adsorbate-free Cu(111), W atom (bonded to 4 N) of intact adsorbed W(NtBu)2(NMe2)2, adsorbate coverage of 0.67 per nm²
functional: r2SCAN+rVV10
smallest bonded W–N distance: 1.76 Å
largest bonded W–N distance: 2.06 Å
Δz above the uppermost heavy atom of the adsorbate-free surface: 2.8 Å